| Crystal | Symmetry | System | Method | Remark | Result |
|---|---|---|---|---|---|
| w-BN | P63mc | (10-10) surface, 11.0 Å film | DFT (PBEsol) | - | mean nearest-neighbour (NN) spacing 1.509 Å; film thickness measured between the outermost atomic centers 9.420 Å; min. internuclear distance 1.390 Å |
| KCu3S2 | No. 12 | neutral antisite sulfur on the copper sublattice (10-fold site), 36-atom supercell, elemental reference states | DFT (PBEsol) | - | formation enthalpy 1.2 eV |
| Ru2PtNi | No. 47 | (1 1 0) surface plane, 6.5 Å slab | r2SCAN meta-GGA | - | mean nearest-neighbour (NN) spacing 2.516 Å; film thickness measured between the outermost atomic centers 4.344 Å; min. internuclear distance 2.429 Å |
| Co2ZnGe | No. 225 | (1 1 0) surface plane, 4.0 Å slab | DFT-LDA | - | surface formation energy 1.8 J m⁻² |
| TiZrCN | No. 160 | substitutional hafnium on the zirconium site, on 1 of 7 sublattice sites | rev-vdW-DF2 | - | D(E) averaged from about 0.4 eV below to about 0.4 eV above EF 0.303 states/eV per atom |
| WTeMoO9 | No. 38 | - | WC | doubtful: it includes the strain energy of another functional's geometry | formation energy from the elements -1.6 eV atom⁻¹ |
| Be2Zn3SeSTe3 | No. 6 | - | revPBE | doubtful: it includes the strain energy of another functional's geometry | formation energy from the elements -0.5 eV atom⁻¹ |
| ordered WS0.25Se1.75 | No. 8 | 2D form, 2L | rev-vdW-DF2 | - | harmonic mean of the directional hole effective masses 1.348 mₑ |